DFT results

HSEsol+SOC run on Ta3WMo2 (space group Cmmm), (100) surface, 6.9 Å film (remark: doubtful: it includes the strain energy of another functional's geometry) finished: surface energy = 3.2 J/m2
vdW-DF-C09 run on CrMoPt6 (space group P-6m2) finished: density of states within about 0.4 eV of the Fermi level = 1.090 states/eV per atom, spin polarisation near the Fermi level = 30.07 %, largest spin moment on one atom = 2.862 μB
LDA run on Au2SnBi, (001) film, about 8 Å thick ({10-10} on the underlying hexagonal axes), with Sb for the outermost Bi finished: density of states within about 0.2 eV of the Fermi level = 0.472 states/eV per atom
TASK run on LaYCu2O2Te2 (space group P4mm), neutral lanthanum vacancy, 32-site supercell finished: calculated widest gap near the Fermi level = 2.212 eV, calculated gap between filled and empty levels = 0.000 eV
WC run on Pt9Zn2In (space group P4/mmm), neutral zinc vacancy, 24-site supercell finished: density of states within about 0.4 eV of the Fermi level = 0.805 states/eV per atom
r2SCAN run on Ga5Al3As4Sb4 (space group Cm), neutral arsenic-on-antimony antisite defect (site 3 of 4), 32-atom supercell, elemental reference states finished: formation energy = -0.6 eV
r2SCAN run on AlB3As4 (space group R3m), tellurium replacing arsenic (site 4 of 4), on 1 of 16 sublattice sites finished: substitution energy = 2.1 eV
r2SCAN+rVV10 run on Ni2Sn (space group P63/mmc), Pd substituting for Ni (11-fold site), 1 in 24 finished: density of states within about 0.4 eV of the Fermi level = 0.578 states/eV per atom
r2SCAN run on Fe4Co4Ni5 (space group I4/m), (100) surface, 4.5 Å film finished: calculated band gap = 0.0 eV
r2SCAN run on BaPdGe (space group P2_13), (001) surface, 13.5 Å thin film finished: surface energy = 0.9 J/m2
HSE06 run on SnGe5C2 (space group P1) (remark: doubtful: the average over energy may be far from the value at the Fermi level itself, and can even change the other way) finished: density of states within about 0.4 eV of the Fermi level = 0.018 states/eV per atom
PBEsol run on Cu6InSn (space group P-6m2), (11-20) surface, 13.6 Å film finished: surface energy = 1.2 J/m2